Ir [Fm-3m], substitutional-interstitial Mn-C pair (Mn on the Ir site), 108-site supercell, 4.32 Å apart, sharing 1 host neighbour, C beside 6 Ir by r²SCAN => relaxation volume change ΔV_rel on pairing -0.1 Å³, largest displacement among the host lattice atoms 0.13 Å, Bader charge on Mn 0.99 e, closest Mn-Ir contact 2.64 Å, Mn off-site displacement 0.02 Å, Bader charge on C -0.61 e
Cu [Fm-3m], Al_Cu–Mo_Cu defect pair, 108-site supercell, 3.54 Å apart, on lattice sites 3.57 Å apart, sharing 4 host neighbours by r²SCAN => relaxation volume change ΔV_rel on pairing 0.0 Å³, largest displacement among the host lattice atoms 0.06 Å, Bader charge on Al 1.77 e, closest Al-Cu contact 2.53 Å, Al off-site displacement 0.02 Å, Bader charge on Mo 0.55 e